First-principles data

formula  space group  case  functional  remark  result
Ag₄Si  #114  -  v2-sregTM  -  DOS near E_F (about ±0.2 eV) 0.092 states/eV per atom
Co₄PtNi₁₅  #123  -  r²SCAN  -  DOS near E_F (about ±0.4 eV) 1.083 states/eV per atom; near-E_F spin polarization -72.71 %; VRH shear modulus G 101.8 GPa; isotropic Young's modulus in the Voigt–Reuss–Hill (VRH) scheme 264.1 GPa; c11 306.2 GPa; c12 154.2 GPa
Al₇PAs₆  #8  silicon dopant on an arsenic site (SiAs) (site 6 of 6), 1/18 substitution  r²SCAN  -  lattice parameter along the a axis 13.26 Å; lattice parameter b 3.986 Å; c-axis lattice parameter 12.02 Å; mean distance between the dopant and its 4 nearest neighbours 2.431 Å; atomic volume change ΔΩ/Ω_0 0.204 %
InAl₆Sb₇  #160  mercury dopant on an indium site (HgIn), 1/4 substitution  HSE  doubtful: it includes the strain energy of another functional's geometry  substitution energy 0.87 eV
Mg₄ZrTi₃O₁₂  #2  -  r²SCAN  doubtful  electron effective mass 1.04 m_e
Hf₂BN  #11  -  PET-OMat-S (machine-learned potential)  -  cell volume per atom 12.3 Å^3/atom
IrCu₇  #123  neutral iridium vacancy (VIr), 32-atom supercell, Cu-rich conditions  GGA-PBEsol  -  formation enthalpy 1.29 eV
Ag2RuBr6  -  neutral Ru vacancy in a sheet, 36-atom cell  HSE12s  doubtful  computed width of the largest electronic gap close to E_F 0.746 eV; net spin magnetisation per cell 2 μB